Calculated properties

LAK on r2SCAN geometries run on non-crystalline In–Ga–Zn oxide with [In]:[Ga]:[Zn] = 2:3:1, Ga atom (bonded to 5 O at 1.85 to 2.12 Å), no defects, quench #8 (remark: such values missed their lab check; a learned potential made the glass) finished: quadrupole coupling C_Q of ⁷¹Ga = -15.0 MHz
r2SCAN run on non-crystalline In–Ga–Zn oxide with [In]:[Ga]:[Zn] = 3:2:1, Ga atom (bonded to 4 O; 2.86 Å from the defect) at interstitial H (charge -1; as H on metal; nearest metals Ga at 1.7 Å, Ga at 1.9 Å, Ga at 2.8 Å, Ga at 2.9 Å and In at 3.3 Å) (remark: such values missed their lab check; a learned potential made the glass; usually not the lowest form at this charge; the sign means little, as η is near 1) finished: quadrupole coupling C_Q of ⁷¹Ga = -7.4 MHz, field-gradient asymmetry η = 0.90
HSE06 on r2SCAN geometries run on non-crystalline In–Ga–Zn oxide with [In]:[Ga]:[Zn] = 1:4:1, Ga atom (bonded to 5 O; 3.11 Å from the defect) at interstitial H (charge +1; as a hydroxyl; nearest metals Ga at 2.5 Å, Ga at 2.6 Å, Ga at 2.6 Å, Ga at 3.1 Å and Ga at 3.2 Å) (remark: such values missed their lab check; a learned potential made the glass; the sign means little, as η is near 1) finished: quadrupole coupling C_Q of ⁷¹Ga = 11.0 MHz
r2SCAN run on amorphous Ga2O3, Ga atom (bonded to 4 O; 3.83 Å from the defect) at an O vacancy holding one H (charge +1; as H on metal; the missing O was bonded to 3 Ga; nearest metals Ga at 1.7 Å, Ga at 1.9 Å, Ga at 2.3 Å, Ga at 3.0 Å and Ga at 3.7 Å) (remark: such values missed their lab check; a learned potential made the glass) finished: quadrupole coupling C_Q of ⁷¹Ga = -14.9 MHz, field-gradient asymmetry η = 0.35
r2SCAN run on non-crystalline In–Ga–Zn oxide with [In]:[Ga]:[Zn] = 1:2:1, Ga atom (neighbours O at 1.93, 1.94, 1.95 and 2.14 Å; H at 1.59 Å; nearest metal Zn at 2.88 Å; 1.59 Å from the defect) at an O vacancy holding one H (charge -1; as H on metal; the missing O was bonded to 1 In, 1 Ga and 1 Zn; nearest metals In at 1.6 Å, Zn at 1.9 Å, Ga at 2.1 Å, Ga at 3.1 Å and Ga at 3.3 Å) (remark: such values missed their lab check; a learned potential made the glass; it may ionize in a larger cell; metals trap two of the electrons, and in HSE06 such forms are almost never as stable as charge +1; includes a lasting rearrangement of the glass) finished: quadrupole coupling C_Q of ⁷¹Ga = -11.9 MHz, field-gradient asymmetry η = 0.71
r2SCAN run on amorphous indium-gallium oxide (3:1 In:Ga), Ga atom (bonded to 4 O; 2.79 Å from the defect) at interstitial H (charge -1; as H on metal; nearest metals In at 1.8 Å, In at 1.9 Å, Ga at 2.8 Å, In at 3.1 Å and In at 3.4 Å) (remark: such values missed their lab check; a learned potential made the glass; usually not the lowest form at this charge) finished: quadrupole coupling C_Q of ⁷¹Ga = 18.7 MHz, field-gradient asymmetry η = 0.26
HSE06 on r2SCAN geometries run on amorphous gallium-zinc oxide (5:1 Ga:Zn), Ga atom (bonded to 4 O; 3.97 Å from the defect) at an O vacancy (charge +2; the missing O was bonded to 2 Ga and 1 Zn; nearest metals Zn at 2.1 Å, Ga at 2.4 Å, Ga at 2.6 Å, Ga at 2.9 Å and Ga at 3.2 Å) (remark: such values missed their lab check; a learned potential made the glass) finished: quadrupole coupling C_Q of ⁷¹Ga = -22.3 MHz
LAK on r2SCAN geometries run on amorphous In-Ga-Zn oxide (In:Ga:Zn = 2:1:3), Ga atom (bonded to 4 O; 3.75 Å from the defect) at an O vacancy holding one H (charge +1; as H on metal; the missing O was bonded to 2 In and 1 Ga; nearest metals In at 2.1 Å, In at 2.3 Å, Ga at 2.7 Å, Zn at 3.0 Å and Ga at 3.2 Å) (remark: such values missed their lab check; a learned potential made the glass; includes a lasting rearrangement of the glass) finished: quadrupole coupling C_Q of ⁷¹Ga = 13.7 MHz
HSE06 on r2SCAN geometries run on amorphous indium-gallium oxide (1:5 In:Ga), Ga atom (bonded to 4 O; 3.29 Å from the defect) at interstitial H (charge -1; as H on metal; nearest metals Ga at 1.6 Å, Ga at 2.3 Å, Ga at 2.4 Å, Ga at 2.8 Å and Ga at 3.0 Å) (remark: such values missed their lab check; a learned potential made the glass; usually not the lowest form at this charge) finished: quadrupole coupling C_Q of ⁷¹Ga = 25.7 MHz
r2SCAN run on amorphous indium-gallium oxide (1:1 In:Ga), Ga atom (bonded to 4 O; 3.89 Å from the defect) at an O vacancy holding two H (charge +2; as one H on metal and a hydroxyl; the missing O was bonded to 3 In and 1 Ga; nearest metals In at 2.0 Å, In at 2.2 Å, Ga at 2.4 Å, In at 2.8 Å and In at 3.8 Å) (remark: such values missed their lab check; a learned potential made the glass) finished: quadrupole coupling C_Q of ⁷¹Ga = -27.6 MHz, field-gradient asymmetry η = 0.65
HSE06 on r2SCAN geometries run on amorphous indium-gallium oxide (1:2 In:Ga), Ga atom (bonded to 4 O; 3.22 Å from the defect) at an O vacancy holding two H (charge 0; as two H on metals; the missing O was bonded to 3 Ga; nearest metals Ga at 1.9 Å, Ga at 2.3 Å, Ga at 2.4 Å, Ga at 2.9 Å and Ga at 3.0 Å) (remark: such values missed their lab check; a learned potential made the glass; the sign means little, as η is near 1) finished: quadrupole coupling C_Q of ⁷¹Ga = -14.4 MHz
LAK on r2SCAN geometries run on amorphous gallium-zinc oxide (1:1 Ga:Zn), Ga atom (bonded to 5 O at 1.88 to 1.97 Å), no defects, quench #8 (remark: such values missed their lab check; a learned potential made the glass) finished: quadrupole coupling C_Q of ⁷¹Ga = 14.2 MHz
r2SCAN run on non-crystalline In–Ga–Zn oxide with [In]:[Ga]:[Zn] = 4:1:1, Ga atom (bonded to 4 O; 3.82 Å from the defect) at an O vacancy (charge 0; the missing O was bonded to 2 In and 1 Ga; nearest metals Ga at 1.6 Å, In at 1.8 Å, In at 2.5 Å, In at 3.3 Å and In at 3.5 Å) (remark: such values missed their lab check; a learned potential made the glass; the sign means little, as η is near 1) finished: quadrupole coupling C_Q of ⁷¹Ga = 7.8 MHz, field-gradient asymmetry η = 0.97
LAK on r2SCAN geometries run on amorphous gallium-zinc oxide (2:1 Ga:Zn), Ga atom (bonded to 4 O; 3.91 Å from the defect) at an O vacancy holding one H (charge +1; as H on metal; the missing O was bonded to 2 Ga and 1 Zn; nearest metals Ga at 1.9 Å, Zn at 2.0 Å, Ga at 2.5 Å, Ga at 2.5 Å and Zn at 3.5 Å) (remark: such values missed their lab check; a learned potential made the glass; includes a lasting rearrangement of the glass) finished: quadrupole coupling C_Q of ⁷¹Ga = -9.5 MHz
r2SCAN with semicore states run on amorphous In-Ga oxide (In:Ga = 2:1), Ga atom (bonded to 4 O at 1.79 to 1.89 Å), defect-free, quenched sample 3 (remark: such values missed their lab check; a learned potential made the glass) finished: quadrupole coupling C_Q of ⁷¹Ga = -24.5 MHz
r2SCAN with semicore states run on non-crystalline In–Ga–Zn oxide with [In]:[Ga]:[Zn] = 1:3:2, Ga atom (bonded to 5 O at 1.85 to 2.16 Å), no defects, quench #8 (remark: such values missed their lab check; a learned potential made the glass) finished: quadrupole coupling C_Q of ⁷¹Ga = 18.4 MHz
LAK on r2SCAN geometries run on amorphous InGaZnO4 (cooled at 3 K/ps), Ga atom (bonded to 4 O; 3.22 Å from the defect) at interstitial H (charge -1; as H on metal; nearest metals Zn at 1.6 Å, Ga at 1.7 Å, Zn at 3.0 Å, Ga at 3.2 Å and In at 3.3 Å) (remark: such values missed their lab check; a learned potential made the glass; usually not the lowest form at this charge) finished: quadrupole coupling C_Q of ⁷¹Ga = -19.6 MHz
LAK on r2SCAN geometries run on non-crystalline In–Ga–Zn oxide with [In]:[Ga]:[Zn] = 3:1:1, Ga atom (bonded to 4 O; 3.73 Å from the defect) at interstitial H (charge +1; as a hydroxyl; nearest metals In at 2.5 Å, Ga at 2.6 Å, In at 2.7 Å, In at 2.7 Å and In at 2.7 Å) (remark: such values missed their lab check; a learned potential made the glass) finished: quadrupole coupling C_Q of ⁷¹Ga = 12.9 MHz
r2SCAN run on non-crystalline In–Ga–Zn oxide with [In]:[Ga]:[Zn] = 3:1:2, Ga atom (bonded to 4 O; 3.85 Å from the defect) at an O vacancy (charge +2; the missing O was bonded to 3 In; nearest metals In at 2.5 Å, In at 2.6 Å, In at 3.0 Å, Zn at 3.2 Å and Zn at 3.4 Å) (remark: such values missed their lab check; a learned potential made the glass) finished: quadrupole coupling C_Q of ⁷¹Ga = -9.2 MHz, field-gradient asymmetry η = 0.88
LAK on r2SCAN geometries run on amorphous In-Ga-Zn oxide (In:Ga:Zn = 1:3:6), Ga atom (bonded to 5 O; 2.38 Å from the defect) at interstitial H (charge +1; as a hydroxyl; nearest metals Ga at 2.4 Å, Zn at 2.6 Å, Zn at 2.6 Å, Ga at 2.8 Å and Zn at 3.1 Å) (remark: such values missed their lab check; a learned potential made the glass) finished: quadrupole coupling C_Q of ⁷¹Ga = 8.4 MHz
HSE06 on r2SCAN geometries run on amorphous gallium-zinc oxide (1:2 Ga:Zn), Ga atom (bonded to 4 O; 3.49 Å from the defect) at interstitial H (charge +1; as a hydroxyl; nearest metals Ga at 2.4 Å, Zn at 2.4 Å, Zn at 2.5 Å, Zn at 2.9 Å and Zn at 3.0 Å) (remark: such values missed their lab check; a learned potential made the glass; includes a lasting rearrangement of the glass) finished: quadrupole coupling C_Q of ⁷¹Ga = -23.7 MHz